{"formula": "trigonal PtNi2", "sg": "P-3m1, #164", "xc": "PBEsol+SOC", "net magnetization [Bohr magnetons per atom]": 0.5}